Calculated properties

r2SCAN+rVV10 gives AlCl3 on α-cristobalite SiO2(101) with 4.9 OCH3/nm² (coverage 0.61 per nm², intact) (remark: at best metastable, as a reacted form is lower in r2SCAN+rVV10) an energy cost of deforming the surface to its adsorbed geometry of 0.49 eV, an adsorbate preparation energy of 0.46 eV, an interaction energy of adsorbate and substrate frozen in their adsorbed geometries of -2.59 eV, an E_ads,nl (nonlocal dispersion part of the adsorption energy) of -0.38 eV, a ΔZPE of adsorption of 0.03 eV and a highest harmonic wavenumber of the adsorbate of 559 cm^-1.